Simulation summary

## MgRhCu2 (I-4m2, tetragonal)
mTASK results
density of states within about 0.2 eV of the Fermi level: 0.387 states/eV per atom
mean Fermi velocity: 6.016 10⁵ m/s

## Ba3SrPb2S8 (C2, monoclinic)
rev-vdW-DF2 results
remark: doubtful
electron effective mass: 0.68 electron masses

## ScAgSe2 (P-3m1, trigonal), at 2 GPa
DFT (PBEsol) results
change in volume: -2.462 %

## Sc2AsSe (P63/mmc)
DFT (LDA) results
calculated band gap: 0.0 eV

## SnPd2Cu (Fm-3m)
DFT (LDA) results
formation energy: -0.4 eV per atom

## Cd3S2Se (Immm, orthorhombic)
DFT (r2SCAN) results
volume: 21 Å³ per atom

## Ag4SnSb (P4/mmm, tetragonal), +0.5% equibiaxial strain in (110)
AM05 results
density of states within about 0.2 eV of the Fermi level: 0.320 states/eV per atom
energy relative to the unstrained cell: 0.350 meV/atom
mean in-plane stress, positive in tension: 0.669 GPa

## Ir4Cu3 (R3, rhombohedral), at 5 GPa
DFT (PBEsol) results
density of states within about 0.2 eV of the Fermi level: 0.942 states/eV per atom